Simulation summary

Within hybrid DFT (HSE06), ordered Mg₀.₅Hg₀.₅O (R3̄m) (remark: or more) is found to have a min[E_CB2(k) − E_CB1(k)] for k near the CBM (HSE06) of 3 eV.
Within the study of a defect (r²SCAN, against HSE06's band edges), Co on Si's site in BeZnSi2As4 (I-4) is found to have a mid-gap defect formation energy in the most favourable chemical-potential limit of 1.49 eV and an E_form (lowest-energy defect site, midgap EF, growth conditions favouring the defect) of 1.49 eV.
Within hybrid DFT (HSE06), Cu2ZnIn2S5 (C2221) is found to have a cell volume per atom of 21.2 A^3/atom.
An aluminum interstitial (Alᵢ) in Y₃Zn₇Ga₄ (C2/m) was studied in DFT (r2SCAN), where its total magnetic moment of the cell with one extra Al atom relative to the pristine cell equals 0.00 Bohr magnetons.
Au₂Be (I4/mmm) was studied in r²SCAN with the RPA's correction, where its RPA-corrected average energy of a set of vacancies equals 0.78 eV.
Within DFT (PBEsol), SrRh2Ga2 (Fddd) is found to have a cell volume per atom of 19.9 A^3/atom.
Ag2CdGeS4 (Pna21) was studied in DFT (r2SCAN), where its shear elastic modulus equals 16 GPa and its modulus of elasticity in tension equals 43 GPa.
Cs2V4O9 (I-42d) was studied in DFT (r2SCAN), where its total magnetic moment per atom equals 0.00 μB/atom.